{"compound": "Hf3NiCu2Al3", "space_group": "P-62m", "method": "DFT (r2SCAN)", "net moment [μB/atom]": 0.00}
{"compound": "Ca3Ir2", "space_group": "P4132", "method": "DFT (r2SCAN)", "net moment [μB/atom]": 0.17}
{"compound": "YBiF6", "space_group": "P-6", "method": "DD-r2SCANH with spin-orbit coupling", "excess of the least direct gap over the band gap by DD-r2SCANH [eV]": 0.44}
{"compound": "CrAl8", "space_group": "P63/mcm", "method": "DFT (r2SCAN)", "volume [Å³/atom]": 15.5}
{"compound": "MnCr2O6", "space_group": "C2/m", "method": "DFT (r2SCAN)", "energy of formation [eV/atom]": -2.07}
{"compound": "Bi2O2(TeO3)", "space_group": "Cmc21", "method": "r2SCAN+D3", "density [g/cm³]": 8.16, "energy above competing phases [meV/atom]": 45, "measured": "Bi2O2(TeO3) (smirnite, Aem2): density = 7.78 g/cm³ (specific gravity)"}
{"compound": "Cs2PdClF3", "space_group": "Amm2", "method": "DFT (r2SCAN)", "net moment [μB/atom]": 0.00}
{"compound": "Rb3LiBe4As4", "space_group": "Cm", "method": "r2SCAN+rVV10", "bulk modulus [GPa]": 24}